First-principles data

(001) tetragonal CaCuO2 surface in P4/mmm, outermost layer a half-occupied layer of CuO2, subsurface Ca, from the bulk band edges / r2SCAN meta-GGA / electron affinity 5.47 eV